First-principles data

[HSE06] ferroelectric orthorhombic HfO2, complex of a substitutional Y impurity at the Hf site and a substitutional Y impurity at the Hf site (Y_{Hf}–Y_{Hf}): total magnetisation (charge state 0) = 0 μB, total magnetisation (charge state -2) = 0 μB